At the r2SCAN+U level, Dy$_{4}$HfMo$_{3}$O$_{14}$ (R$\bar{3}$) (remark: 4f moments left out; the magnetic order is undecided) shows a largest local moment of 1.13 Bohr magnetons, a saturation magnetic polarisation J$_{s}$ of 0.25 T and an energy of the lowest non-ferromagnetic order relative to the ferromagnetic state of 0.0 meV per magnetic atom.
According to DFT (r2SCAN), Cr$_{2}$GaB (P6$_{3}$/mmc) has a largest local moment of 1.00 Bohr magnetons, a saturation magnetic polarisation J$_{s}$ of 0.00 T, an absolute spin polarisation at the Fermi level of 0.00 % and an energy of the lowest non-ferromagnetic order relative to the ferromagnetic state of -29 meV per magnetic atom.
At the r2SCAN+U level, Ni4TaNb4Sb3O24 (Cmm2) shows a largest local moment of 1.71 Bohr magnetons, a saturation magnetic polarisation J$_{s}$ of 0.00 T and an energy of the lowest non-ferromagnetic order relative to the ferromagnetic state of -5 meV per magnetic atom.
According to DFT (r2SCAN), Tb$_{3}$Al (R$\bar{3}$m) (remark: 4f moments left out; the magnetic order is undecided) has a largest local moment of 0.15 Bohr magnetons, a saturation magnetic polarisation J$_{s}$ of 0.08 T, an absolute spin polarisation at the Fermi level of 1 % and an energy of the lowest non-ferromagnetic order relative to the ferromagnetic state of 1 meV per magnetic atom.